Computed values

compound, space group, method, resistivity–mean free path product along the worst axis [×10⁻¹⁶ Ω m²]
Ru2GeAs, Pmc21, r²SCAN, 42.9
Au3 Pd2 Pt1, P-1, r²SCAN, 17.5
Hf1 Ir4 Si3 Y2, P-4m2, r²SCAN, 34.9
La2NiRh3Sb4, P-4m2, r²SCAN, 26.9
Pd2 Pt1 Ti1, Cmcm, r²SCAN, 48.0
LaY2Al6, P6/mmm, r²SCAN, 22.3
Bi1 Sb1 Sn1 Zn1, R3m, r²SCAN+rVV10, 86.8
Au2 In2 Sn1, Cmcm, r²SCAN, 23.5